Calculated properties

compound & symmetry & system & method & remark & result & experiment \\
\hline
CdHg3STe3 & Pmm2 & on the lattice of ZnHg3STe3 & DFT-HSE06 & - & theoretical smallest direct gap 0.349 eV & - \\
chalcopyrite magnesium germanium phosphide & - & - & DFT-HSE06 & - & theoretical band gap 2.1 eV & MgGeP2 (sphalerite, F-43m): band gap = 2.0 eV \\
MoPt5 & P4/mmm & - & MS1 & - & volume 15 Å³/atom & - \\
tetragonal Zn₃Se₂Te & I4̄m2 & +3% uniaxial strain along [100], other dimensions held & PBE0-1/3 & - & theoretical smallest direct gap 2.992 eV; median energy of the optical transitions 7.092 eV & - \\
hexagonal MgPdO₃ & P6₃/mmc & - & MACE-MPA-0 (machine-learned potential) & - & shear modulus (Hill average) 14.52 GPa; Young's modulus (Hill average) 41.35 GPa; Poisson's ratio (Hill average) 0.424 & - \\
hexagonal TiCrP & P6̄2m & +0.8% biaxial strain in the (0001) plane & optB88-vdW & - & density of states within about 0.2 eV of the Fermi level 0.551 states/eV per atom & - \\
orthorhombic LaMnAl & Imma & - & MACE-MPA-0 (machine-learned potential) & - & bulk modulus 69 GPa & - \\
monoclinic V₉MoW & Cm & - & DFT-PBEsol & - & volume 13 Å³/atom & - \\
TiSn₂Se₆ & - & two-dimensional crystal & DFT-PBEsol & - & electron affinity 5.7 eV & - \\
rhombohedral InLaPd₂ & R3̄m & - & PET-MAD-S 1.6 (machine-learned potential) & - & bulk modulus 70 GPa & - \\
tetragonal LaCuNb₂O₇Br & P4/mmm & - & DFT-r2SCAN & - & theoretical band gap 0.0 eV & - \\
rhombohedral platinum disulfide & R3̄m & - & vdW-DF2 & - & theoretical smallest direct gap 1.056 eV & - \\
cubic lanthanum oxide & Ia3̄ & - & PBEsol+D3 & - & theoretical band gap 3.4 eV & La2O3 (C-form, Ia-3): optical gap = 5.6 eV (film, onset of strong absorption, UV absorption edge) \\
La4NiPdN4 & Cmmm & +2.4% biaxial strain in the (001) plane & PET-OMat-S (machine-learned potential) & - & energy relative to the unstrained cell 12.61 meV/atom; mean in-plane stress, positive in tension 4.555 GPa & - \\
Sc2Cu2Al2InSn & Cmmm & +2.25% biaxial strain in the (100) plane & DFT-r2SCAN & - & volume 18 Å³/atom & - \\
rhombohedral KAgC₂N₂ & R3̄m & -2% uniaxial strain along [1-100] & DFT-PBEsol & - & theoretical band gap 3.3 eV & - \\
RaMnTeO6 & P312 & at 2 GPa & AK13 & - & theoretical band gap 2.3 eV & - \\
Mg2Zn2SiGeO8 & Cm & at 16 GPa & DFT-PBEsol & - & volume 10 Å³/atom & - \\
rhombohedral lead metastannate & R3̄ & +3% uniaxial strain along [1-100] & DFT-r2SCAN & - & mean transverse strain -1.724 % & - \\
triclinic Cd₂SiGeP₃Bi & P1 & - & DFT (LDA) & - & hole mass (harmonic mean over directions) 0.135 m_e & - \\
tetragonal Ti₂Nb₃Ru₅ & P4/mmm & - & DFT-r2SCAN & - & theoretical band gap 0.0 eV & - \\
orthorhombic LaYScGaC & Pmmm & -1.6% biaxial strain in the (001) plane & DFT-r2SCAN & - & lattice constant a 4.464 Å; lattice constant b 4.923 Å; lattice constant c 15.27 Å; density 5.264 g/cm³; mean distance to the nearest neighbour 2.557 Å; shortest distance from Sc to its first shell of neighbours 2.232 Å & - \\
monoclinic ScSb₃Se₄TeS & Pm & at 1.5 GPa & HSE06+D3 & - & theoretical band gap 0.6 eV & - \\
cubic Ba₂BiPO₆ & Fm3̄m & - & MACE-MPA-0 (machine-learned potential) & without LO-TO splitting & highest zone-center phonon 664 cm-1 & - \\